According to r2SCAN, ScZrNiSi2 (C2/m) has a volume-normalised absorption cross-section of a small spherical particle in water over 400–700 nm of 14 μm²/μm³ and a volume-normalised absorption cross-section of a small spherical particle in water over 700–1350 nm of 5.7 μm²/μm³.
At the r2SCAN level, SrZnAl (C2/m) shows a N(EF) of 0.54 per eV per atom.
At the r2SCAN+rVV10 level, C14H10O2N4 (P-1) shows a conduction-band effective mass of 3.90 mₑ.
According to r2SCAN, La8Sn5Te (I-4) has a Js of 0.045 T and a degree of spin polarisation at the Fermi energy of 47 %.
According to r2SCAN shifted to the HSE06 gap, InSbO4 (P2_1/c) has a direct absorption onset at α = 1 μm⁻¹ of 3.16 eV, a calculated onset–gap separation (E_onset − E_gap) of 0.22 eV, a direct absorption onset at α = 10 μm⁻¹ of 4.69 eV, a direct-transition absorption coefficient α(589 nm) of 0.00 per μm and an ideal solar cell efficiency for a 0.5 μm thick absorber with direct absorption only of 3.3 %.
At the r2SCAN level, Ti3Nb13 (Amm2) shows an interband ε2 at 3 eV of 17 and an interband ε2 at 5 eV of 15.
At the r2SCAN level, Cu6InGa (Pmm2) shows an interband ε2 at 3 eV of 14 and an interband ε2 at 5 eV of 6.5.
At the r2SCAN level, ThHfFe2H6 (R-3m) shows a single-crystal elastic constant C11 of 283 GPa, a single-crystal elastic constant C12 of 86.8 GPa, a single-crystal elastic constant C13 of 88.8 GPa, a single-crystal elastic constant C33 of 220 GPa, a single-crystal elastic constant C44 of 79.3 GPa and a single-crystal elastic constant C14 of -10.8 GPa.
According to r2SCAN shifted to the HSE06 gap, Ba2H3At (P-3m1) has a direct absorption onset at α = 1 μm⁻¹ of 3.38 eV, a calculated onset–gap separation (E_onset − E_gap) of 0.29 eV, a direct absorption onset at α = 10 μm⁻¹ of 3.66 eV, a direct-transition absorption coefficient α(589 nm) of 0.00 per μm and an ideal solar cell efficiency for a 0.5 μm thick absorber with direct absorption only of 1.6 %.
According to r2SCAN, CoNiPt4 (P4/mmm) has a single-crystal elastic constant C11 of 432 GPa, a single-crystal elastic constant C12 of 128 GPa, a single-crystal elastic constant C13 of 188 GPa, a single-crystal elastic constant C33 of 312 GPa, a single-crystal elastic constant C44 of 110 GPa and a single-crystal elastic constant C66 of 67.5 GPa.
According to r2SCAN, Co2Pt7 (Fmmm) has a Js of 0.58 T and a degree of spin polarisation at the Fermi energy of -28 %.
At the r2SCAN+rVV10 level, C14H11GdN2O11 (P-1) shows a θCW of -1.4 K.